An interstitial B atom (B_i) in ScAl (Pm-3m, no. 221) (P_B2H6 = P_H2 = 1 bar, solid solution only, compounds not considered) was studied in r2SCAN+rVV10 on rescaled r2SCAN geometries (remark: not checked against measurements; beyond the dilute limit, so only a formal value), where its log10 of the equilibrium concentration of dissolved B in atoms per host atom at 400 °C equals -0.9 and its log10 of the equilibrium concentration of dissolved B in atoms per host atom at 800 °C equals 1.5.
Within RPBE on rescaled r2SCAN geometries, B bound to a monovacancy in Ta (P42/mnm, no. 136) (ground-state Ta site, vacancies at equilibrium, 1 bar B2H6 + 1 bar H2, ignoring compound formation) (remark: not checked against measurements; beyond the dilute limit, so only a formal value) is found to have a log10 of the equilibrium concentration of dissolved B in atoms per host atom at 400 °C of -1.1 and a log10 of the equilibrium concentration of dissolved B in atoms per host atom at 800 °C of 1.6.
An interstitial B atom (B_i) in TiSi2 (Cmcm, no. 63) (P_B2H6 = P_H2 = 1 bar, solid solution only, compounds not considered) was studied in RPBE on rescaled r2SCAN geometries (remark: not checked against measurements), where its log10 of the equilibrium concentration of dissolved B in atoms per host atom at 100 °C equals -24.4, its log10 of the equilibrium concentration of dissolved B in atoms per host atom at 400 °C equals -11.5 and its log10 of the equilibrium concentration of dissolved B in atoms per host atom at 800 °C equals -5.5.